Relaxed structures from a DFT study of N on O's site next to S on O's site in SiO2 (P3221)

They can include metastable forms and reference structures, such as a clean host or a free molecule. Learned potentials proposed many of the starting structures, and made any amorphous part.

A periodic cell (NO94SSi48, charge +1), relaxed in HSE06:
144
Lattice="-12.4556 4.3147 0 -2.4911 -12.9442 0 7.4733 4.3147 10.9336" pbc="T T T"
Si -6.075 -10.644 0.08
Si -8.787 2.18 0.131
O -2.271 -6.269 0.541
O -4.814 -1.66 0.645
O -7.256 -6.16 0.669
O -12.211 -6.064 0.688
O -9.688 -1.745 0.739
O -7.322 2.46 0.734
O -4.681 -10.437 0.837
O -2.37 -2.558 0.897
O 0.155 -2.006 0.943
O -2.182 -11.203 1.146
O -9.758 -6.875 1.119
O -4.756 -6.867 1.143
O -7.236 -2.57 1.109
O -12.193 -2.405 1.097
O -4.768 1.895 1.089
O -9.784 1.687 1.305
Si -1.208 -6.533 1.708
Si -3.72 -2.212 1.692
Si -11.18 -6.583 1.821
Si -6.201 -6.599 1.803
Si -8.635 -2.258 1.847
Si -6.191 2.075 1.819
Si -3.574 -10.918 1.891
Si -11.19 1.943 2.054
O -4.27 -3.575 2.35
O -11.725 -7.931 2.517
O -9.171 -3.608 2.546
O -6.598 0.689 2.527
O -6.681 -7.935 2.553
O -1.558 -7.865 2.551
O -1.568 0.669 2.592
O -1.264 -5.226 2.667
O -6.102 -5.402 2.882
O 0.873 -3.708 2.932
O -3.469 -1.12 2.852
O -6.092 3.238 2.934
O -3.38 -9.75 2.989
O -11.006 -5.446 2.954
O -8.452 -1.123 2.975
O 1.395 -1.127 3.067
Si -5.156 -4.262 3.492
Si -2.441 -8.637 3.649
Si -2.609 0.003 3.619
Si -7.631 -8.629 3.657
Si -10.078 -4.338 3.655
Si -0.405 -4.343 3.695
Si -7.526 0.008 3.653
Si -10.09 4.314 3.695
O -3.601 1.111 4.238
O -6.043 -3.189 4.279
O -1.292 -3.147 4.308
O -8.559 -7.529 4.38
O -3.404 -7.54 4.365
O -11.061 -3.252 4.358
O -8.481 1.098 4.354
O -4.123 -4.966 4.535
O 1.466 1.101 4.454
O -1.508 -9.282 4.789
O -9.135 -5.001 4.783
O -6.565 -0.658 4.766
O -1.75 -0.634 4.826
O -9.1 3.625 4.764
O -4.201 3.609 4.764
N -0.167 -5.45 5.078
Si -3.633 -6.275 5.282
Si -6.249 -2.086 5.436
Si -3.716 2.216 5.411
Si -8.62 -6.359 5.488
Si -1.294 -2.019 5.484
Si -8.659 2.247 5.472
Si 1.364 2.281 5.546
Si 1.076 -6.606 5.594
S -1.612 -5.426 6.04
O -7.131 -6.128 6.092
O 0.168 -1.894 6.139
O -2.278 2.443 6.104
O 2.454 -6.024 6.2
O -7.27 2.511 6.234
O -7.491 -2.547 6.341
O -4.919 -1.968 6.325
O 2.777 2.522 6.281
O 2.67 -2.558 6.523
O -4.772 1.715 6.52
O -4.547 -6.603 6.557
O -2.344 -2.452 6.619
O 0.234 1.901 6.635
O -7.152 6.171 6.666
O 0.344 -7.346 6.855
Si -6.052 -6.502 7.231
Si -8.805 -2.218 7.199
Si 1.266 -2.283 7.259
Si -1.243 2.032 7.267
Si -6.141 2.071 7.294
Si -3.747 -2.271 7.38
Si 3.869 2.059 7.379
Si -0.936 -6.781 7.629
O -3.952 5.047 7.93
O -1.972 -7.907 8.006
O 3.24 -7.891 7.962
O 0.782 -3.64 8.007
O -1.68 0.644 7.962
O 3.376 0.673 8.036
O -6.619 0.765 8.1
O -4.017 -3.659 8.166
O 3.947 -5.381 8.274
O -6.01 -5.347 8.345
O 1.417 -1.081 8.323
O -5.888 3.295 8.312
O -3.65 -1.052 8.425
O -1.252 3.184 8.407
O 3.996 3.181 8.54
O -0.726 -5.707 8.776
Si -4.936 4.37 9.031
Si -7.629 0.003 9.093
Si -2.616 -0.02 9.103
Si 2.362 -0.016 9.087
Si 2.452 -8.615 9.171
Si -5.089 -4.323 9.179
Si -0.345 4.267 9.163
Si 0.042 -4.347 9.25
O -5.856 5.494 9.727
O 3.778 -3.28 9.752
O -6.028 -3.174 9.792
O 1.434 1.101 9.787
O 1.534 -7.508 9.912
O -1.047 -3.353 9.882
O -3.472 1.111 9.857
O -1.248 5.349 9.924
O -1.681 -0.8 10.159
O 3.23 -0.756 10.221
O 0.681 3.584 10.186
O -4.045 3.659 10.169
O 5.978 3.667 10.233
O 1.093 -4.889 10.336
O -6.758 -0.709 10.253
O -4.332 -5.093 10.373
Si -1.215 -2.13 10.928
Si 3.719 -2.135 10.883
Si -6.167 -2.042 10.932
Si 6.335 2.237 10.915
Si -3.615 2.307 10.924
Si 1.256 2.256 10.898

A periodic cell (NO94SSi48, net moment 1 μB), relaxed in HSE06:
144
Lattice="-12.4556 4.3147 0 -2.4911 -12.9442 0 7.4733 4.3147 10.9336" pbc="T T T"
Si -13.619 -6.377 0.01
Si -8.679 -6.393 0.014
Si -11.186 -2.095 0.032
Si -1.177 -2.054 0.006
O -7.102 2.59 0.618
O -4.689 -10.381 0.67
O -12.207 -6.082 0.725
O -7.256 -6.113 0.715
O -2.28 -6.141 0.659
O -9.724 -1.887 0.681
O -4.748 -1.825 0.683
O -12.223 2.567 0.725
O -2.231 -11.154 1.13
O -9.737 -6.854 1.143
O -4.764 -6.84 1.103
O -7.227 -2.6 1.088
O -2.251 -2.516 1.113
O -4.663 1.818 1.132
O -9.635 2.195 1.103
O -12.26 -2.481 1.179
Si -3.668 -10.891 1.81
Si -11.153 -6.555 1.85
Si -6.176 -6.566 1.823
Si -1.269 -6.6 1.827
Si -8.637 -2.298 1.8
Si -3.679 -2.259 1.812
Si -6.108 2.093 1.79
Si -11.08 2.223 1.796
O -1.724 -7.997 2.488
O -6.645 -7.927 2.54
O -4.147 -3.627 2.519
S -11.201 0.244 2.474
O -6.643 0.729 2.455
O -1.707 0.684 2.468
O -11.674 -7.898 2.568
O -9.119 -3.625 2.565
O -6.026 -5.41 2.937
O -8.46 -1.103 2.865
O -3.569 -1.093 2.923
O -6.019 3.225 2.935
O -3.559 -9.782 2.977
O -1.313 -5.482 3.003
O -11.004 -5.402 2.963
O 1.351 -1.011 2.984
Si -5.077 -4.316 3.64
Si -7.559 0.022 3.579
Si -2.637 0.027 3.611
Si -2.633 -8.652 3.652
Si -7.586 -8.612 3.653
Si -10.07 -4.301 3.674
Si -10.109 4.359 3.694
Si -0.371 -4.408 3.757
O -1.233 -3.126 4.213
O -8.527 -7.505 4.348
O -3.569 -7.538 4.342
O -6.006 -3.204 4.342
O -8.495 1.118 4.296
O -3.567 1.144 4.306
O -11.021 -3.199 4.36
O 1.42 1.128 4.431
O -6.636 -0.67 4.7
O -1.689 -9.298 4.789
O -9.137 -4.987 4.796
O -4.145 -5.013 4.758
O -1.699 -0.626 4.753
O -9.163 3.617 4.765
O -4.175 3.647 4.786
N 0.557 -4.974 5.045
Si -6.152 -2.02 5.425
Si -1.233 -2.021 5.405
Si -8.67 2.24 5.44
Si -8.653 -6.362 5.48
Si -3.668 -6.381 5.463
Si 1.265 -6.43 5.549
Si -3.696 2.265 5.46
Si 1.282 2.298 5.528
O 0.218 -1.841 6.074
O -4.731 -1.69 6.107
O -7.23 -6.115 6.193
O -2.228 -6.145 6.156
O -9.736 -1.847 6.19
O -7.263 2.509 6.175
O -2.277 2.509 6.18
O 2.713 2.564 6.214
O 2.703 -2.571 6.528
O -7.211 -2.488 6.55
O -4.73 -6.825 6.594
O -2.267 -2.486 6.552
O -4.768 1.786 6.565
O -7.241 6.117 6.582
O 0.234 -6.989 6.667
O 0.215 1.851 6.653
Si 1.276 -2.277 7.215
Si -3.7 -2.209 7.23
Si -6.155 -6.578 7.304
Si -1.197 -6.614 7.313
Si -8.633 -2.281 7.277
Si -6.184 2.057 7.284
Si -1.231 2.078 7.33
Si 3.8 2.072 7.299
O -4.263 -3.581 7.847
O -1.748 -7.937 8.037
O -9.084 -3.654 7.99
O 0.79 -3.595 7.994
O -6.658 0.697 8.003
O -1.717 0.718 8.043
O 3.327 0.695 7.981
O -4.142 4.998 8.004
O 1.418 -1.076 8.289
O -6.017 -5.435 8.436
O -1.046 -5.427 8.393
O 3.946 -5.446 8.397
O -3.563 -1.114 8.401
O -6.041 3.226 8.387
O -1.141 3.238 8.448
O 3.95 3.216 8.423
Si -5.061 -4.29 9.048
Si 2.41 -8.627 9.107
Si -0.122 -4.315 9.105
Si -7.586 -0.023 9.107
Si -2.647 -0.015 9.14
Si 2.359 -0.019 9.053
Si -5.082 4.298 9.112
Si -0.171 4.307 9.161
O 1.486 -7.507 9.803
O 3.899 -3.265 9.809
O -1.07 -3.237 9.836
O 1.433 1.083 9.774
O -5.995 5.408 9.842
O -5.978 -3.239 9.851
O -3.626 1.031 9.876
O -1.073 5.411 9.912
O -3.957 -4.928 10.033
O 0.836 -5 10.208
O -6.642 -0.716 10.216
O -1.701 -0.721 10.238
O 3.269 -0.746 10.168
O -4.154 3.569 10.208
O 0.787 3.585 10.237
O 5.822 3.621 10.23
Si 1.354 -6.347 10.916
Si 3.764 -2.089 10.9
Si 1.302 2.216 10.912
Si -1.073 6.705 10.873

A periodic cell (NO94SSi48, charge -1), relaxed in HSE06:
144
Lattice="-12.4556 4.3147 0 -2.4911 -12.9442 0 7.4733 4.3147 10.9336" pbc="T T T"
Si -6.161 -10.71 0.006
Si -13.626 -6.387 0.003
Si -8.683 -6.386 0.036
Si -3.674 -6.412 0.011
Si -11.147 -2.059 0.008
Si -8.696 2.225 0.095
O -4.754 -10.401 0.731
O -12.219 -6.097 0.728
O -7.252 -6.114 0.72
O -2.263 -6.139 0.722
O -9.713 -1.822 0.703
O -4.713 -1.727 0.666
O -7.225 2.477 0.706
O -12.177 2.557 0.677
O -7.191 -2.486 1.037
O -2.26 -11.141 1.107
O -4.756 -6.859 1.12
O -12.223 -2.47 1.127
O -2.239 -2.475 1.08
O -4.736 1.777 1.13
O -9.746 -6.85 1.159
O -9.713 1.932 1.298
Si -3.67 -10.863 1.833
Si -6.172 -6.571 1.823
Si -8.604 -2.285 1.78
Si -3.657 -2.212 1.791
Si -6.158 2.038 1.834
Si -11.165 -6.546 1.863
Si -1.178 -6.519 1.866
Si -11.205 2.101 1.885
O -8.995 -3.712 2.422
O -6.646 -7.931 2.542
O -4.186 -3.573 2.473
O 0.735 -3.58 2.509
O -11.694 -7.88 2.594
O -1.62 -7.908 2.572
O -6.628 0.682 2.562
O -1.652 0.725 2.561
O -3.51 -9.697 2.932
O -10.996 -5.356 2.934
O -6.033 -5.394 2.913
O -1.099 -5.342 2.939
O -8.462 -1.15 2.918
O -3.523 -1.07 2.924
O -6.032 3.217 2.931
O 1.316 -1.029 2.983
Si -7.601 -8.617 3.643
Si -10 -4.253 3.573
Si -5.095 -4.28 3.601
Si -2.572 -8.608 3.663
Si -0.134 -4.267 3.732
Si -7.576 -0.031 3.661
Si -2.609 0.033 3.661
Si -10.142 4.329 3.687
O -10.819 -3.006 4.124
O -1.164 -3.081 4.238
O -8.543 -7.497 4.312
O -6.035 -3.195 4.329
O -8.52 1.074 4.349
O -3.574 1.151 4.313
O -3.531 -7.513 4.353
O 1.386 1.093 4.435
O -9.139 -4.969 4.743
O -4.16 -4.979 4.706
O -9.183 3.584 4.747
O -1.679 -9.331 4.794
O -6.65 -0.704 4.801
O -1.732 -0.622 4.842
O -4.197 3.649 4.789
N 0.771 -4.818 4.956
Si 1.46 -6.218 5.339
Si -8.67 -6.341 5.433
Si -3.676 -6.328 5.436
Si -1.209 -2.034 5.447
Si -6.131 -2.068 5.481
Si -8.689 2.227 5.46
Si -3.71 2.27 5.465
Si 1.272 2.261 5.535
O -9.506 -1.793 6.034
O -7.248 -6.097 6.148
O -2.272 -6.011 6.143
O -4.683 -1.811 6.138
O 0.226 -1.783 6.145
O -7.265 2.521 6.166
O -2.296 2.515 6.195
O 2.699 2.452 6.246
O -4.759 -6.791 6.542
O -7.238 6.115 6.541
O -2.221 -2.519 6.619
O 2.721 -2.539 6.595
O -4.78 1.781 6.565
O -7.114 -2.559 6.661
O 0.192 1.848 6.66
S 0.439 -7.441 6.776
Si -6.178 -6.56 7.26
Si -1.327 -6.544 7.338
Si -8.595 -2.278 7.253
Si -3.658 -2.282 7.293
Si 1.278 -2.272 7.261
Si -1.254 2.041 7.333
Si 3.822 2.015 7.311
Si -6.196 2.063 7.28
O -9.123 -3.631 7.96
O -4.16 -3.648 7.987
O 0.797 -3.588 8.045
O -1.724 0.649 7.993
O 3.397 0.62 7.994
O -6.672 0.705 7.998
O -4.156 5.01 7.96
O -2.104 -7.768 8.05
O -6.05 -5.421 8.393
O 3.945 -5.448 8.395
O -1.146 -5.35 8.409
O -3.579 -1.141 8.435
O 1.432 -1.086 8.36
O -6.032 3.225 8.386
O -1.189 3.145 8.507
O 4.002 3.124 8.466
Si 2.418 -8.641 9.093
Si -5.08 -4.353 9.11
Si -0.145 -4.317 9.12
Si -7.585 -0.029 9.105
Si -2.642 -0.033 9.132
Si 2.407 -0.036 9.085
Si -5.074 4.313 9.092
Si -0.286 4.291 9.192
O 3.929 -3.27 9.846
O -3.569 1.071 9.846
O 1.515 1.113 9.777
O -5.996 5.412 9.818
O 1.489 -7.582 9.87
O -5.989 -3.257 9.858
O -1.074 -3.238 9.875
O 0.853 3.627 10.126
O -1.232 5.238 10.081
O -4.139 -5.097 10.187
O 0.794 -5.062 10.203
O 3.303 -0.751 10.218
O -6.621 -0.726 10.194
O -1.698 -0.717 10.247
O -4.126 3.604 10.185
O 5.893 3.64 10.188
Si 1.358 2.288 10.867
Si 6.331 2.277 10.914

A periodic cell (NO94SSi48, charge +1), relaxed in DD-r2SCAN (41.7% exact exchange):
144
Lattice="-12.2604 4.2471 0 -2.4521 -12.7414 0 7.3562 4.2471 10.7833" pbc="T T T"
Si -8.535 -6.314 0.001
Si -13.404 -6.229 0
Si -10.904 -1.952 0.003
Si -5.96 -10.448 0.078
Si -8.625 2.187 0.132
O -2.183 -6.162 0.49
O -7.087 -6.061 0.624
O -11.963 -5.969 0.647
O -4.686 -1.637 0.612
O -9.482 -1.723 0.691
O -7.149 2.438 0.685
O -4.544 -10.258 0.771
O -12.04 2.279 0.879
O -2.274 -2.52 0.964
O -11.955 -2.359 1.141
O -4.634 1.865 1.125
O -2.09 -11.019 1.17
O -9.548 -6.766 1.153
O -4.628 -6.747 1.173
O -7.068 -2.533 1.152
O -9.568 1.683 1.328
Si -1.18 -6.446 1.688
Si -3.65 -2.198 1.694
Si -10.985 -6.502 1.802
Si -6.086 -6.513 1.784
Si -8.486 -2.243 1.831
Si -6.073 2.026 1.797
Si -3.501 -10.762 1.861
Si -10.99 1.905 2.027
O -4.227 -3.557 2.304
O -6.593 -7.852 2.484
O -11.55 -7.847 2.457
O -1.559 -7.784 2.482
O -9.049 -3.589 2.481
O -6.523 0.641 2.451
O -1.578 0.622 2.5
O -1.289 -5.172 2.665
O -6.036 -5.352 2.888
O 0.848 -3.677 2.861
O -3.455 -1.134 2.874
O -6.016 3.147 2.939
O -3.357 -9.634 2.991
O -10.858 -5.4 2.957
O -8.355 -1.133 2.975
O 1.348 -1.127 3.061
Si -5.12 -4.184 3.459
Si -7.532 -8.49 3.613
Si -2.443 -8.491 3.605
Si -9.944 -4.271 3.611
Si -0.418 -4.269 3.644
Si -7.446 0.024 3.6
Si -2.588 0.01 3.572
Si -9.961 4.263 3.65
O -6.004 -3.078 4.177
O -1.28 -3.061 4.237
O -8.384 1.143 4.248
O -3.549 1.142 4.16
O -8.442 -7.365 4.289
O -3.388 -7.359 4.254
O -10.916 -3.173 4.273
O 1.411 1.148 4.348
O -4.117 -4.828 4.549
O -6.502 -0.585 4.742
O -4.154 3.598 4.744
O -1.531 -9.076 4.778
O -9.009 -4.878 4.759
O -1.717 -0.575 4.782
O -8.995 3.625 4.756
N -0.166 -5.331 5.034
Si -3.591 -6.146 5.226
Si -3.638 2.212 5.349
Si -8.476 -6.235 5.42
Si -6.137 -2.009 5.361
Si -1.242 -1.953 5.413
Si -8.51 2.247 5.401
Si 1.069 -6.481 5.518
Si 1.343 2.28 5.475
O -6.989 -6.023 5.996
S -1.596 -5.334 5.987
O 0.23 -1.853 6.017
O -2.194 2.43 6.002
O 2.459 -5.932 6.091
O -7.097 2.483 6.101
O -4.765 -1.911 6.162
O 2.769 2.498 6.16
O -7.306 -2.485 6.331
O -4.452 -6.52 6.509
O 2.689 -2.517 6.489
O -4.642 1.686 6.477
O -2.239 -2.381 6.579
O 0.27 1.864 6.59
O -7.008 6.067 6.606
O 0.367 -7.214 6.781
Si -5.955 -6.429 7.148
Si -8.656 -2.206 7.12
Si 1.266 -2.27 7.167
Si -6.034 2.008 7.196
Si -1.212 1.985 7.182
Si -3.668 -2.243 7.27
Si 3.811 2.009 7.278
Si -0.918 -6.699 7.549
O 3.173 -7.823 7.818
O -1.685 0.602 7.829
O -3.928 4.92 7.798
O -1.933 -7.836 7.893
O 0.748 -3.629 7.861
O 3.286 0.629 7.89
O -6.56 0.693 7.929
O -3.988 -3.638 7.993
O 3.831 -5.35 8.245
O -5.938 -5.316 8.288
O 1.366 -1.108 8.263
O -1.249 3.097 8.344
O -5.827 3.183 8.26
O -3.624 -1.073 8.355
O 3.903 3.098 8.456
O -0.742 -5.643 8.702
Si -4.896 4.294 8.923
Si 2.386 -8.483 9.047
Si -7.543 0 8.98
Si -2.61 -0.013 8.989
Si 2.294 -0.01 8.972
Si 0.012 -4.274 9.125
Si -5.029 -4.248 9.052
Si -0.363 4.203 9.06
O 3.697 -3.18 9.593
O -5.949 -3.079 9.621
O 1.38 1.127 9.627
O -5.811 5.433 9.569
O 1.488 -7.347 9.738
O -1.058 -3.251 9.707
O -3.461 1.137 9.692
O -1.252 5.32 9.758
O -1.681 -0.733 10.074
O 3.163 -0.691 10.126
O 0.641 3.571 10.119
O 5.854 3.639 10.131
O -4.007 3.651 10.086
O 1.048 -4.766 10.229
O -6.662 -0.648 10.154
O -4.261 -4.95 10.266
Si 3.678 -2.067 10.74
Si 1.25 2.242 10.767
Si 6.248 2.218 10.775

A periodic cell (NO94SSi48, net moment 1 μB), relaxed in DD-r2SCAN (41.7% exact exchange):
144
Lattice="-12.2604 4.2471 0 -2.4521 -12.7414 0 7.3562 4.2471 10.7833" pbc="T T T"
Si -13.393 -6.25 0.009
Si -8.526 -6.275 0.016
Si -10.995 -2.052 0.027
Si -1.137 -1.999 0.006
O -4.568 -10.223 0.633
O -2.196 -6.041 0.614
O -9.528 -1.867 0.638
O -4.622 -1.799 0.635
O -6.94 2.549 0.574
O -11.966 -5.988 0.674
O -7.088 -6.023 0.665
O -11.97 2.535 0.665
O -4.635 -6.74 1.128
O -7.062 -2.573 1.104
O -2.159 -2.474 1.139
O -9.426 2.157 1.142
O -2.146 -10.982 1.152
O -9.534 -6.744 1.169
O -12.029 -2.472 1.184
O -4.543 1.783 1.156
Si -3.592 -10.745 1.791
Si -10.965 -6.475 1.824
Si -6.061 -6.489 1.799
Si -1.233 -6.524 1.796
Si -8.484 -2.295 1.774
Si -3.602 -2.246 1.786
Si -5.998 2.036 1.766
Si -10.887 2.171 1.774
O -1.721 -7.911 2.422
S -11.037 0.204 2.417
O -1.692 0.63 2.406
O -6.559 0.676 2.384
O -11.512 -7.815 2.496
O -6.56 -7.848 2.47
O -8.997 -3.624 2.49
O -4.094 -3.612 2.45
O -5.952 -5.365 2.933
O -8.335 -1.14 2.869
O -3.538 -1.111 2.916
O -5.951 3.135 2.929
O -3.523 -9.67 2.976
O -10.863 -5.358 2.963
O -1.302 -5.439 2.985
O 1.301 -1.027 2.97
Si -7.461 0.017 3.53
Si -7.492 -8.48 3.604
Si -2.615 -8.516 3.605
Si -9.937 -4.24 3.624
Si -5.017 -4.249 3.591
Si -2.616 0.022 3.564
Si -9.978 4.292 3.642
Si -0.385 -4.34 3.704
O -1.232 -3.057 4.135
O -5.932 -3.116 4.246
O -8.387 1.132 4.2
O -3.527 1.159 4.219
O -3.539 -7.386 4.252
O -8.414 -7.35 4.256
O -10.87 -3.113 4.266
O 1.373 1.154 4.332
O -4.093 -4.896 4.729
O -6.544 -0.614 4.677
O -1.691 -0.591 4.72
O -9.045 3.596 4.735
O -1.678 -9.105 4.762
O -9.017 -4.872 4.77
O -4.13 3.624 4.755
N 0.521 -4.874 5.019
Si -1.197 -1.978 5.333
Si -3.595 -6.262 5.391
Si -8.5 -6.241 5.409
Si -6.04 -1.967 5.352
Si -8.522 2.222 5.363
Si -3.62 2.249 5.389
Si 1.256 -6.324 5.482
Si 1.279 2.288 5.454
O -2.144 -6.052 6.041
O 0.259 -1.811 5.961
O -4.607 -1.67 5.993
O -7.101 2.469 6.048
O -7.064 -6.012 6.071
O -9.545 -1.813 6.075
O -2.191 2.477 6.064
O 2.724 2.522 6.091
O -4.606 -6.72 6.545
O -2.183 -2.463 6.497
O 2.706 -2.538 6.474
O -7.055 -2.45 6.495
O -4.643 1.753 6.515
O -7.072 6.016 6.536
O 0.273 -6.899 6.612
O 0.26 1.826 6.599
Si 1.269 -2.27 7.12
Si -3.625 -2.21 7.131
Si -6.044 -6.497 7.206
Si -1.167 -6.546 7.218
Si -8.485 -2.269 7.181
Si -6.074 1.999 7.181
Si -1.196 2.02 7.231
Si 3.758 2.012 7.201
O -4.213 -3.577 7.701
O -8.968 -3.642 7.842
O 3.256 0.636 7.831
O -1.749 -7.867 7.889
O 0.757 -3.588 7.853
O -6.576 0.638 7.85
O -1.706 0.654 7.884
O -4.101 4.878 7.854
O 1.372 -1.106 8.219
O -1.049 -5.395 8.323
O 3.861 -5.406 8.327
O -3.524 -1.152 8.324
O -5.975 3.132 8.307
O 3.862 3.12 8.349
O -5.944 -5.39 8.361
O -1.15 3.136 8.38
Si -5.011 -4.22 8.924
Si 2.297 -0.018 8.93
Si 2.346 -8.496 8.984
Si -0.144 -4.256 8.987
Si -7.494 -0.022 8.983
Si -2.622 -0.025 9.009
Si -5.028 4.226 8.985
Si -0.199 4.235 9.043
O 1.439 -7.355 9.636
O 3.813 -3.165 9.63
O 1.388 1.114 9.593
O -1.081 -3.158 9.67
O -5.918 -3.136 9.665
O -3.586 1.046 9.695
O -5.924 5.358 9.671
O -1.082 5.371 9.738
O -3.925 -4.797 9.947
O 0.807 -4.884 10.112
O -6.563 -0.653 10.122
O -1.685 -0.673 10.131
O 3.193 -0.685 10.076
O -4.106 3.543 10.096
O 0.752 3.572 10.145
O 5.712 3.605 10.126
Si -1.042 6.627 10.731
Si 1.349 -6.231 10.773
Si 3.719 -2.031 10.751
Si 1.298 2.203 10.761

A periodic cell (NO94SSi48, charge -1), relaxed in DD-r2SCAN (41.7% exact exchange):
144
Lattice="-12.2604 4.2471 0 -2.4521 -12.7414 0 7.3562 4.2471 10.7833" pbc="T T T"
Si -6.051 -10.517 0.012
Si -13.406 -6.256 0.005
Si -8.536 -6.264 0.034
Si -3.604 -6.276 0.018
Si -10.958 -2.005 0.009
Si -8.553 2.225 0.092
O -4.591 -1.699 0.616
O -11.937 2.519 0.632
O -4.63 -10.232 0.687
O -11.979 -5.999 0.673
O -7.088 -6.023 0.663
O -2.179 -6.029 0.682
O -9.512 -1.794 0.658
O -7.073 2.439 0.658
O -2.173 -10.966 1.14
O -4.631 -6.753 1.15
O -7.026 -2.455 1.066
O -2.157 -2.438 1.114
O -9.545 -6.733 1.187
O -11.985 -2.432 1.151
O -4.616 1.757 1.158
O -9.517 1.886 1.312
Si -3.599 -10.715 1.814
Si -10.981 -6.457 1.838
Si -6.063 -6.491 1.797
Si -1.145 -6.438 1.846
Si -8.452 -2.273 1.759
Si -3.591 -2.197 1.769
Si -6.054 1.989 1.81
Si -11.014 2.041 1.855
O -8.87 -3.695 2.363
O -4.149 -3.553 2.407
O 0.694 -3.566 2.426
O -11.534 -7.789 2.524
O -6.568 -7.849 2.467
O -1.62 -7.826 2.499
O -6.546 0.633 2.489
O -1.651 0.67 2.489
O -3.485 -9.586 2.94
O -10.859 -5.295 2.928
O -5.972 -5.346 2.909
O -8.35 -1.171 2.915
O -3.507 -1.087 2.92
O -5.975 3.135 2.928
O -1.099 -5.306 2.953
O 1.277 -1.058 2.974
Si -9.87 -4.181 3.524
Si -7.512 -8.479 3.593
Si -2.56 -8.472 3.617
Si -5.052 -4.21 3.552
Si -7.482 -0.028 3.612
Si -2.597 0.029 3.612
Si -10.012 4.263 3.637
Si -0.147 -4.198 3.681
O -10.66 -2.908 4.023
O -8.431 -7.334 4.219
O -5.979 -3.103 4.236
O -1.159 -3.005 4.159
O -3.538 1.17 4.227
O -3.502 -7.352 4.257
O -8.41 1.097 4.255
O 1.327 1.116 4.332
O -4.129 -4.855 4.682
O -9.03 -4.849 4.719
O -9.064 3.573 4.725
O -1.675 -9.14 4.771
O -6.561 -0.646 4.77
O -1.726 -0.583 4.802
O -4.156 3.632 4.754
N 0.778 -4.687 4.907
Si 1.465 -6.085 5.253
Si -8.523 -6.216 5.362
Si -3.616 -6.202 5.363
Si -6.025 -2.009 5.406
Si -1.176 -1.983 5.376
Si -8.544 2.215 5.389
Si -3.638 2.261 5.392
Si 1.261 2.246 5.46
O -9.31 -1.766 5.926
O -7.091 -5.985 6.029
O -2.203 -5.91 6.033
O -4.566 -1.784 6.016
O 0.261 -1.737 6.036
O -7.109 2.485 6.05
O 2.703 2.398 6.118
O -2.213 2.488 6.076
O -4.647 -6.686 6.491
O 2.718 -2.501 6.542
O -4.658 1.758 6.516
O -7.072 6.012 6.494
O -6.959 -2.509 6.606
O -2.144 -2.486 6.56
O 0.232 1.816 6.609
S 0.475 -7.321 6.68
Si -6.075 -6.474 7.164
Si -1.302 -6.469 7.229
Si -8.445 -2.26 7.161
Si -3.59 -2.27 7.19
Si 1.266 -2.258 7.165
Si -6.087 2.01 7.183
Si -1.224 1.99 7.234
Si 3.778 1.958 7.213
O -8.979 -3.613 7.832
O -4.118 -3.632 7.842
O -1.724 0.603 7.846
O -4.124 4.895 7.813
O -2.077 -7.713 7.877
O 0.751 -3.572 7.901
O 3.327 0.571 7.862
O -6.586 0.65 7.851
O -5.98 -5.374 8.322
O 3.852 -5.391 8.318
O -1.154 -5.324 8.339
O -3.549 -1.161 8.349
O 1.388 -1.111 8.291
O -5.966 3.134 8.316
O 3.92 3.045 8.378
O -1.197 3.056 8.428
Si 2.359 -8.504 8.972
Si -5.035 -4.273 8.988
Si -0.176 -4.253 9
Si -7.498 -0.017 8.983
Si -2.628 -0.033 9.004
Si 2.34 -0.03 8.969
Si -5.022 4.245 8.971
Si -0.312 4.229 9.058
O 1.458 1.146 9.596
O 1.44 -7.425 9.706
O -1.098 -3.155 9.705
O 3.841 -3.154 9.667
O -5.936 -3.148 9.672
O -3.54 1.09 9.677
O -5.931 5.364 9.653
O -1.246 5.23 9.872
O 0.801 3.62 10.039
O -4.109 -4.945 10.108
O 0.76 -4.939 10.106
O -6.556 -0.659 10.106
O -1.691 -0.666 10.137
O 3.219 -0.68 10.137
O -4.077 3.591 10.081
O 5.775 3.623 10.094
Si 1.346 2.28 10.719
Si 6.244 2.261 10.772
